rev-vdW-DF2//r2SCAN+rVV10 run on Mo(110) at a terrace loading of 3.6 Br/nm², etch step *MoBr2 + *Br → MoBr3(g) (the Mo is an adatom, and takes Br from the terrace), 1.12 nm² supercell (remark: not checked against measurements; other bonds change too; the open-shell product is less sure) finished: ΔE_rxn including desorption of the products = 6.38 eV, E_des(product) = 5.91 eV, desorption energy of the gaseous product from its lowest adsorbed form found = 5.97 eV
HSE06-D3(BJ)//r2SCAN+rVV10 run on Cu2O(100) with a bridging OH density of 5.6 nm⁻², as a model of the native oxide on Cu, reaction butanal → C4H7O* + H* (as an enolate), surface cell area 1.43 nm² (remark: not checked against measurements) finished: reaction energy to the adsorbed products relative to the separated reactants (annealed surface) = -0.47 eV
r2SCAN+rVV10 run on methylated a-SiO2 representing SiOCH, with surface densities of 2.8 nm⁻² for Si-CH3 and 1.4 nm⁻² for OH, reaction O-H* + Mo(C6H6)2 → O-Mo(C6H6)(C6H6·H)*, surface cell area 1.45 nm² (remark: not checked against measurements; a structure isn't fully relaxed; one patch of a glass that a learned potential made; the slab may have a lower form) finished: reaction energy from the separated reactants to the adsorbed products = -0.50 eV
RPBE//r2SCAN+rVV10 run on clean Ru(0001) surface, reaction SiMe2(nBu)(NMe2) → SiMe2(nBu)* + NMe2* (SiMe2(nBu)(NMe2) = butyl(dimethylamino)dimethylsilane), surface cell area 1.01 nm² (remark: not checked against measurements) finished: reaction energy to the adsorbed products relative to the separated reactants (annealed surface) = 0.66 eV
RPBE//r2SCAN+rVV10 run on Si(100)-2×1 with the dangling bond of every dimer atom saturated by one H, etch step (*O)(*Si)(*SiH)SiH + F2(g) → (*O)(*SiH)SiHF + *SiF (F2 breaking the Si-Si back bond; O inserted in one of its back bonds), cell area 1.18 nm² (remark: not checked against measurements) finished: reaction energy from separated reactants to product = -6.74 eV
RPBE//rev-vdW-DF2 run on the reaction CF3CO* → CF3* + CO* on Rh(111) (remark: not checked against measurements) finished: reaction energy with each species adsorbed separately = -0.99 eV
r2SCAN+rVV10 run on Si44N62H26 model of a-SiN:H with 20% hydrogen content, reaction Si-N + HBr → Si-Br + H-N of one molecule with one Si-N bond, lowest among the bonds of this kind examined (remark: this method missed its lab check on reaction energies; the glass is a bond-switching model; includes a lasting rearrangement of the glass) finished: energy of the product minus that of the free molecule plus the empty glass = -1.27 eV
r2SCAN+rVV10 run on amorphous Si3N4 surface with 4.3 NH2 nm⁻² and 4.3 NH nm⁻², reaction [CHO2]* + MoO2Cl2 → Cl* + [CHO2]MoO2Cl at a full inhibitor layer of HCOOH (bound by HCOOH + NH2* → CHO2* + NH3; 4.3 per nm²), less one molecule per cell,, surface cell area 1.16 nm² (remark: not checked against measurements; its edge-sharing tetrahedra may be unusually reactive; one patch of a glass that a learned potential made; the separated products may be too high; the slab has a lower form) finished: ΔEr for non-interacting reactants going to non-interacting products = 0.52 eV
optB88-vdW//rev-vdW-DF2 run on surface decomposition of CH3CH(CH3)O* to CH3CHCH3* + O* on the Si termination of TiSi2(111) in the C54 phase (remark: not checked against measurements) finished: reaction energy with each species adsorbed separately = -0.68 eV
optB88-vdW//rev-vdW-DF2 run on decomposition of adsorbed Al(CH3CH(CH2)CH3)2I to adsorbed Al(CH3CH(CH2)CH3)I and adsorbed CH3CH(CH2)CH3 on the Al-terminated (110) surface of γ-TiAl (remark: this method puts whole depositions too far uphill) finished: reaction energy with each species adsorbed separately = -0.18 eV
r2SCAN+rVV10//rev-vdW-DF2 run on SiCl* + H* → HCl* + Si* on the silicon-terminated (10-12) surface of TaSi2 (remark: not checked against measurements) finished: reaction energy with each species adsorbed separately = 1.56 eV
HSE06-D3(BJ)//r2SCAN+rVV10 run on Si0.5Ge0.5(100) 2×1 with a single Cl bonded to each dimer atom, etch step (*Ge)(*Si)SiCl2 + Cl2(g) → (*Si)SiCl3 + *GeCl (Cl2 breaking the Si-Ge back bond; once the site has reacted with 1 Cl2), 1.22 nm² supercell (remark: not checked against measurements; includes the strain of a crowded layer; one random arrangement of the alloy; other bonds change too) finished: ΔE_rxn (separated reactants → product, most favourable site found) = -2.15 eV